MgIn$_{2}$Br$_{4}$ (space group Fd$\bar{3}$m, cubic) by PBE => average volume per atom 37.6 Å³/atom